Computed values

formula & space group & system & theory & result \\
\hline
ZnMgSiO4 & Imma, orthorhombic & Si_Zn×, 28-atom cell & HSE06@PBE & calculated largest spacing between adjacent energy levels near the Fermi level 2.878 eV; calculated HOMO-LUMO energy gap ΔEHL 2.878 eV \\
ordered Ta0.5Nb0.5Te4 & P422, tetragonal & (100)-oriented surface, 13.3 Å film & DFT (PBE) & surface energy γ 0.11 J m⁻² \\
AgNaCl2 & P4/mmm, tetragonal & (110)-oriented surface, 5.5 Å film & HSE06@PBE & calculated minimum direct energy gap 4.364 eV \\
delafossite InCuO2 & - & V_In×, 28-atom cell & DFT (PBEsol) & mean outward relaxation of the nearest neighbours around the defect 0.255 Å; largest displacement of a host atom 0.258 Å \\